{"compound": "HgZnS2", "space_group": "Pna21", "system": "+1% biaxial strain in the (001) plane", "method": "PET-MAD-S 1.6 (machine-learned potential)", "lowest zone-centre optic mode frequency (negative when imaginary) [1/cm]": 27.26}
{"compound": "SnCu2Sr", "space_group": "#166", "method": "N12", "lowest zone-centre optic mode frequency (negative when imaginary) [1/cm]": 69.67}
{"compound": "CaWO4", "space_group": "I41/a", "method": "DFT-HSE06", "lowest zone-centre optic mode frequency (negative when imaginary) [1/cm]": 84.71}
{"compound": "Al3Ga2PSb4", "space_group": "#160", "method": "DFT-PBEsol", "lowest zone-centre optic mode frequency (negative when imaginary) [1/cm]": 36.24}
{"compound": "GaAlZn4Y6", "space_group": "#12", "method": "PET-OMAD-S (machine-learned potential)", "lowest zone-centre optic mode frequency (negative when imaginary) [1/cm]": 64.93}
{"compound": "MoCd4", "space_group": "Im-3m", "system": "on the lattice of MoIn4", "method": "HISS", "remark": "doubtful", "lowest zone-centre optic mode frequency (negative when imaginary) [1/cm]": -27.25}
{"compound": "Heusler AlCu2Ti", "system": "+0.8% biaxial strain in the (001) plane", "method": "HISS", "lowest zone-centre optic mode frequency (negative when imaginary) [1/cm]": 148.7}
{"compound": "BiLaBa2O6", "space_group": "#12", "method": "DFT-PBEsol", "lowest zone-centre optic mode frequency (negative when imaginary) [1/cm]": 58.82}
{"compound": "AlSBr", "space_group": "#31", "system": "on the lattice of GaSBr", "method": "MACE-MPA-0+D3(BJ) (machine-learned potential)", "lowest zone-centre optic mode frequency (negative when imaginary) [1/cm]": 44.41}
{"compound": "Pt4CrV", "space_group": "#47", "method": "DFT-r2SCAN", "remark": "doubtful", "lowest zone-centre optic mode frequency (negative when imaginary) [1/cm]": 63.84}
{"compound": "NiTa", "space_group": "#11", "method": "DFT-PBEsol", "lowest zone-centre optic mode frequency (negative when imaginary) [1/cm]": 79.56, "EPC constant λ": 0.650, "electron mean free path (EMFP) at 300 K [nm]": 2.895}
{"compound": "TiAgCuFr2Te4", "space_group": "#21", "method": "HISS+SOC", "lowest zone-centre optic mode frequency (negative when imaginary) [1/cm]": 23.11}